{"formula": "PdZnF₆", "sg": "#148", "case": "Cd_{Zn}, substitution level 1/4", "xc": "DFT-HSE06", "remark": "doubtful: it includes the strain energy of another functional's geometry", "substitution energy [eV]": 0.54}
{"formula": "Mg8PdAu2", "sg": "Immm", "case": "Li substituting for Mg (next to 2 Au, 8 Mg and 2 Pd), 1 in 32", "xc": "DFT-PBEsol", "substitution energy [eV]": -0.15}
{"formula": "ZrPt₆Sn", "sg": "#123", "case": "Hf_{Zr}, substitution level 1/4", "xc": "MACE-MPA-0 (machine-learned potential)", "substitution energy [eV]": -0.31}
{"formula": "pyrite-type PbO2", "sg": "Pa-3", "case": "Ge substituting for Pb, 1 in 16", "xc": "r2SCAN-L", "remark": "doubtful: it includes the strain energy of another functional's geometry", "substitution energy [eV]": -1.28}
{"formula": "Cu3Au-type NbIr₃", "case": "Sc_{Nb}, substitution level 1/8", "xc": "LAK", "remark": "doubtful: it includes the strain energy of another functional's geometry", "substitution energy [eV]": -0.49}
{"formula": "TaVAl₆", "sg": "#123", "case": "Hf_{Ta}, substitution level 1/4", "xc": "SCAN", "remark": "doubtful: it includes the strain energy of another functional's geometry", "substitution energy [eV]": -0.09}
{"formula": "In₃Te₄", "sg": "#215", "case": "Pb_{In}, substitution level 1/12", "xc": "DFT-PBEsol", "substitution energy [eV]": -0.04}
{"formula": "GaAl₃P₂Sb₂", "sg": "#8", "case": "Te_{Sb} (site 2 of 2), substitution level 1/12", "xc": "DFT-HSE06", "remark": "doubtful: it includes the strain energy of another functional's geometry", "substitution energy [eV]": 0.46}
{"formula": "Ca2Ir3NiGe4", "sg": "C222", "case": "In substituting for Ge (site 1 of 3), 1 in 12", "xc": "DFT-PBEsol", "substitution energy [eV]": 0.80}
{"formula": "Ba2AgZn4Ge3", "sg": "P-4m2", "case": "Mg substituting for Ag, 1 in 4", "xc": "DFT-HSE06", "substitution energy [eV]": 0.03}
{"formula": "YScHf2P4", "sg": "P2/m", "case": "Sb substituting for P (next to 3 Hf, 1 Sc and 2 Y), 1 in 16", "xc": "PET-OMAD-S (machine-learned potential)", "substitution energy [eV]": 2.03}
{"formula": "KSrRhH₆", "sg": "#216", "case": "Ru_{Rh}, substitution level 1/8", "xc": "DFT-PBEsol", "substitution energy [eV]": 2.27}
{"formula": "Mg7Sb", "sg": "Fm-3m", "case": "Li substituting for Mg (next to 12 Mg), 1 in 28", "xc": "SOGGA", "substitution energy [eV]": 0.07}
{"formula": "SnGe₇Se₃Te₅", "sg": "#6", "case": "S_{Te} (site 2 of 5), substitution level 1/10", "xc": "DFT (LDA)", "remark": "doubtful: it includes the strain energy of another functional's geometry", "substitution energy [eV]": -0.43}
{"formula": "ScRhAs", "sg": "P31m", "case": "P substituting for As (next to 6 Rh and 3 Sc), 1 in 9", "xc": "DFT-HSE06", "substitution energy [eV]": -0.47}
{"formula": "Ir₂AuZn₃", "sg": "#12", "case": "Ga_{Zn} (8-fold site), substitution level 1/12", "xc": "DFT (LDA)", "remark": "doubtful: it includes the strain energy of another functional's geometry", "substitution energy [eV]": -0.23}
{"formula": "ordered Ba₀.₇₅Ca₀.₂₅Te", "sg": "#65", "case": "I_{Te} (next to 5 Ba and 1 Ca), substitution level 1/16", "xc": "PET-OMat-S (machine-learned potential)", "substitution energy [eV]": 0.13}
{"formula": "chalcopyrite CdSiAs2", "sg": "I-42d", "case": "Sc substituting for Cd, 1 in 8", "xc": "DFT (LDA)", "remark": "doubtful: it includes the strain energy of another functional's geometry", "substitution energy [eV]": -0.52}
{"formula": "spinel ZnGa₂O₄", "case": "Co_{Zn}, substitution level 1/4", "xc": "DFT-HSE06", "substitution energy [eV]": -0.01}
{"formula": "LiN₃", "sg": "#166", "case": "C_{N} (1-fold site), substitution level 1/24", "xc": "MACE-MPA-0 (machine-learned potential)", "substitution energy [eV]": 1.76}
{"formula": "stannite-type Ag₂ZnSnS₄", "case": "Ti_{Sn}, substitution level 1/4", "xc": "DFT (LDA)", "substitution energy [eV]": -2.50}
{"formula": "ε-TiO", "case": "Co_{Ti} (6-fold site), substitution level 1/18", "xc": "DFT-r2SCAN", "substitution energy [eV]": 3.98}
{"formula": "Ir3Cu4Al3", "sg": "P-1", "case": "Zn substituting for Cu (next to 4 Al, 4 Cu and 3 Ir), 1 in 12", "xc": "optB88-vdW", "remark": "doubtful: it includes the strain energy of another functional's geometry", "substitution energy [eV]": -0.23}
{"formula": "SrCaZnAs₂", "sg": "#36", "case": "S_{As} (6-fold site), substitution level 1/12", "xc": "DFT-HSE06", "remark": "doubtful", "substitution energy [eV]": 0.01}
{"formula": "MnB₂", "sg": "#191", "case": "Al_{B}, substitution level 1/16", "xc": "MS1", "remark": "doubtful: it includes the strain energy of another functional's geometry", "substitution energy [eV]": 3.99}
{"formula": "Mg2Mo3O8", "sg": "P63mc", "case": "La substituting for Mo, 1 in 6", "xc": "mBEEF", "remark": "doubtful: the reference from which the result counts may be unsound", "substitution energy [eV]": -0.43}
{"formula": "RbC2O2", "sg": "P-1", "case": "Si substituting for C, 1 in 12", "xc": "DFT-PBEsol", "remark": "doubtful: it relaxed to a cell whose proportions differ from the given one's by over 8%", "substitution energy [eV]": 0.07}
{"formula": "GaAl3B2As6", "sg": "P3m1", "case": "Sn substituting for As (site 6 of 6), 1 in 18", "xc": "DFT-HSE06", "remark": "doubtful: it includes the strain energy of another functional's geometry", "substitution energy [eV]": 2.35}
{"formula": "PdAgF₄", "sg": "#15", "case": "Cl_{F} (2-fold site), substitution level 1/16", "xc": "DFT (LDA)", "remark": "doubtful: it includes the strain energy of another functional's geometry", "substitution energy [eV]": 1.00}
{"formula": "Ag₃PSe₄", "sg": "#218", "case": "Si_{P}, substitution level 1/4", "xc": "DFT-r2SCAN", "substitution energy [eV]": -1.17}
{"formula": "MnPtSe₄", "sg": "#12", "case": "Cr_{Mn}, substitution level 1/6", "xc": "vdW-DF2", "remark": "not the ground state", "substitution energy [eV]": -0.09}
{"formula": "AgGaSTe", "sg": "#9", "case": "Zn_{Ga}, substitution level 1/8", "xc": "DFT-PBEsol", "substitution energy [eV]": 0.51}